Q: What does r2SCAN+rVV10 give for a single Ru adatom on Cu(100) with Pt in a quarter of its top layer (remark: the added element's arrangement is assumed)?
A: The shortest distance to an Cu atom at the transition state of the lowest-barrier hop is 2.38 Å, the adatom height at the transition state of the easiest hop, relative to the clean surface's outermost atom is 1.94 Å, the net atomic charge from Bader analysis at the saddle of the easiest hop is 0.24 e and the absolute Hirshfeld spin moment of the adatom at the saddle point of the easiest hop is 2.79 μB.